Computed values

PBE+D3(BJ) gives AgIO₄ (I4̄2m) (biaxially strained by +2% in the (001) plane, cell otherwise fixed) a mean distance to the nearest neighbour of 1.923 Å, a shortest distance from I to its first shell of neighbours of 1.809 Å and a longest distance from I to its first shell of neighbours of 1.809 Å. DFT-PBE predicts that Al₂Ga₂Pr (I4/mmm) has a magnetic moment of 0.48 μB/atom.